1. β-SrSi2 (I41/amd), r2SCAN structure: HSE06 + Boltzmann transport with a constant mean free path (remark: the same calculation in r2SCAN missed its lab check) apparent charge-carrier density from the modulus of the mean Hall constant at 295 K 5.80 ×10²² cm⁻³, μH(295 K) per nm of mean free path 0.438 cm²/(V s)
2. CaPdAl (Pbcm), r2SCAN structure, axes c < a < b: LAK + Boltzmann transport with a constant mean free path (remark: the same calculation in r2SCAN missed its lab check; so anisotropic that a polycrystal's value can lie far from the mean) apparent charge-carrier density from the modulus of the mean Hall constant at 295 K 1.07 ×10²² cm⁻³, μH(295 K) per nm of mean free path 2.71 cm²/(V s)